| Crystal | Functional | Remark | Reaction energy (each species adsorbed separately) [eV] |
|---|---|---|---|
| CH3C(CH3)N* → CH3C(CH2)N* + H* on the Ni/Si-terminated NiSi(010) surface (lattice parameters b < a < c) | optB88-vdW//rev-vdW-DF2 | not checked against measurements | -0.12 |